compound, case, functional, remark, quadrupole coupling C_Q of ¹¹⁵In [MHz]
InGaZnO4 (amorphous), "In atom (bonded to 6 O; 3.64 Å from the defect) at an O vacancy (charge +2; the missing O was bonded to 2 In, 1 Ga and 1 Zn; nearest metals In at 2.3 Å, In at 2.3 Å, Zn at 2.5 Å, Ga at 2.9 Å and Ga at 3.2 Å)", HSE06 on r2SCAN geometries, "such values missed their lab check, which had only other elements; a learned potential made the glass", 85